Simulation summary

r²SCAN+rVV10+SOC gives K2UO4 (I4/mmm) (+3% biaxial strain in the (100) plane, other dimensions held) a strain energy of 15.35 meV atom⁻¹ and a mean in-plane stress σ∥ (positive = tensile) of 4.236 GPa.
CHGNet 0.3.0 (machine-learned potential) predicts that KSmO2 (R-3m) (+1.5% uniaxial strain along [11-20]) has a strain energy of 1.696 meV atom⁻¹ and a stress along the uniaxial loading direction (positive for tension) of 1.984 GPa.
DFT-LDA gives α-AgGaO2 (R-3m) (+1.6% uniaxial strain along [0001]) a strain energy of 3.789 meV atom⁻¹ and a stress along the uniaxial loading direction (positive for tension) of 6.748 GPa.
rev-vdW-DF2 predicts that Nb2SnReSe8 (Cm) (+2.25% uniaxial strain along [010]) has a strain energy of 3.213 meV atom⁻¹ and a stress along the uniaxial loading direction (positive for tension) of 2.154 GPa.
DFT-LDA predicts that ordered Ba0.5Sr0.5Co2P4 (P4/mmm) (+3% biaxial strain in the (001) plane, other dimensions held) (remark: doubtful) has a strain energy of 24.90 meV atom⁻¹.
r²SCAN predicts that KLaZrSnO6 (I-4) (-1% biaxial strain in the (110) plane) has a strain energy of 3.296 meV atom⁻¹ and a mean in-plane stress σ∥ (positive = tensile) of -3.665 GPa.
SevenNet-0 (machine-learned potential) gives NbSn (I4/mmm) (+1.6% uniaxial strain along [001], other dimensions held) a strain energy of 3.025 meV atom⁻¹ and a stress along the uniaxial loading direction (positive for tension) of 2.517 GPa.
PET-OMAD-S (machine-learned potential) gives Zr5Si4 (R-3m) (+2.25% biaxial strain in the (0001) plane, other dimensions held) a strain energy of 14.34 meV atom⁻¹ and a mean in-plane stress σ∥ (positive = tensile) of 5.093 GPa.
PET-MAD-S 1.6 (machine-learned potential) gives Hf5TaAg2 (P-4m2) (-2.4% uniaxial strain along [001]) a strain energy of 7.499 meV atom⁻¹ and a stress along the uniaxial loading direction (positive for tension) of -5.119 GPa.
SCAN+rVV10 gives Ag3PS4 (I-42m) (-3% biaxial strain in the (001) plane, other dimensions held) a strain energy of 17.58 meV atom⁻¹ and a mean in-plane stress σ∥ (positive = tensile) of -4.779 GPa.
HSE gives TiRuSi (Pnma) (-2% uniaxial strain along [010]) a strain energy of 3.580 meV atom⁻¹ and a stress along the uniaxial loading direction (positive for tension) of -3.780 GPa.
GGA-PBEsol predicts that monoclinic BaBiO3 (C2/m) (+1.5% uniaxial strain along [001]) has a strain energy of 1.719 meV atom⁻¹ and a stress along the uniaxial loading direction (positive for tension) of 2.272 GPa.
SevenNet-0 (machine-learned potential) predicts that Zr2CoSi2 (C2/m) (+1.5% uniaxial strain along [001], other dimensions held) has a strain energy of 2.478 meV atom⁻¹ and a stress along the uniaxial loading direction (positive for tension) of 3.235 GPa.
BEEF-vdW predicts that Bi2CN2O2 (P-3m1) (-2.4% biaxial strain in the (10-10) plane) has a strain energy of 8.665 meV atom⁻¹ and a mean in-plane stress σ∥ (positive = tensile) of -3.455 GPa.
PET-OMat-S (machine-learned potential) gives Mn3Sn2 (Pnma) (+1.8% shear strain between [100] and [010]) a strain energy of 1.057 meV atom⁻¹ and a τ of 1.079 GPa.
PET-OMat-S (machine-learned potential) gives Pb3Cd2S5 (I4/mmm) (-0.75% biaxial strain in the (100) plane) a strain energy of 0.890 meV atom⁻¹ and a mean in-plane stress σ∥ (positive = tensile) of -0.762 GPa.
BEEF-vdW predicts that ordered Si0.5Sn0.5 (I-4) (+1.6% biaxial strain in the (001) plane, other dimensions held) has a strain energy of 5.339 meV atom⁻¹ and a mean in-plane stress σ∥ (positive = tensile) of 1.865 GPa.
PET-OMat-S (machine-learned potential) gives MnAu6Ag2 (C2/m) (+2.4% biaxial strain in the (100) plane) a strain energy of 8.404 meV atom⁻¹ and a mean in-plane stress σ∥ (positive = tensile) of 3.229 GPa.
PET-OMat-S (machine-learned potential) predicts that CuPtNi2Al2 (Amm2) (+1.6% uniaxial strain along [001]) has a strain energy of 1.125 meV atom⁻¹ and a stress along the uniaxial loading direction (positive for tension) of 1.838 GPa.
GGA-PBEsol predicts that Sc3InAl2N6 (Amm2) (-2.4% uniaxial strain along [010]) has a strain energy of 6.561 meV atom⁻¹ and a stress along the uniaxial loading direction (positive for tension) of -8.276 GPa.
DFT-LDA gives rhombohedral Bi2Te3 (R-3m) (+2.4% uniaxial strain along [0001], other dimensions held) a strain energy of 2.753 meV atom⁻¹ and a stress along the uniaxial loading direction (positive for tension) of 1.029 GPa.
GGA-PBEsol predicts that delafossite CuInO2 (-0.5% uniaxial strain along [1-100]) has a strain energy of 0.182 meV atom⁻¹ and a stress along the uniaxial loading direction (positive for tension) of -0.636 GPa.
rVV10 gives C5FeO5 (C2/c) (-1.2% biaxial strain in the (100) plane) a strain energy of 0.318 meV atom⁻¹ and a mean in-plane stress σ∥ (positive = tensile) of -0.287 GPa.
PET-OMat-S (machine-learned potential) gives ordered inverse spinel Zn2TiO4 (+1.5% biaxial strain in the (001) plane) a strain energy of 2.764 meV atom⁻¹ and a mean in-plane stress σ∥ (positive = tensile) of 2.603 GPa.
MACE-MPA-0+D3(BJ) (machine-learned potential) gives ordered Sc0.2Al0.4Ga0.4N (I-4m2) (-1% biaxial strain in the (001) plane) a strain energy of 1.451 meV atom⁻¹ and a mean in-plane stress σ∥ (positive = tensile) of -2.055 GPa.
PET-MAD-S 1.6 (machine-learned potential) predicts that fcc Pt (-1.2% uniaxial strain along [001]) has a strain energy of 0.274 meV atom⁻¹ and a stress along the uniaxial loading direction (positive for tension) of -0.503 GPa.
Stillinger-Weber (force field) predicts that 8H-ZnS (P6_3mc) (-2.4% biaxial strain in the (11-20) plane) has a strain energy of 8.128 meV atom⁻¹ and a mean in-plane stress σ∥ (positive = tensile) of -3.039 GPa.
CHGNet 0.3.0 (machine-learned potential) gives TiMn4Al (F-43m) (-1.5% biaxial strain in the (111) plane) a strain energy of 4.751 meV atom⁻¹ and a mean in-plane stress σ∥ (positive = tensile) of -3.800 GPa.
MACE-MPA-0 (machine-learned potential) predicts that ZrS (P4/nmm) (-2% uniaxial strain along [100]) has a strain energy of 3.090 meV atom⁻¹ and a stress along the uniaxial loading direction (positive for tension) of -2.728 GPa.
SevenNet-0 (machine-learned potential) predicts that CrRu2Rh6 (C2/m) (+2.4% biaxial strain in the (001) plane) has a strain energy of 15.46 meV atom⁻¹ and a mean in-plane stress σ∥ (positive = tensile) of 7.035 GPa.
rVV10 gives C2H18CdN2O12S2 (P-1) (+0.8% biaxial strain in the (001) plane) a strain energy of 0.293 meV atom⁻¹ and a mean in-plane stress σ∥ (positive = tensile) of 0.467 GPa.
PET-OMat-S (machine-learned potential) predicts that V5RhIn2 (P-4m2) (+4.5% shear strain between [100] and [001]) has a strain energy of 3.033 meV atom⁻¹ and a τ of 1.405 GPa.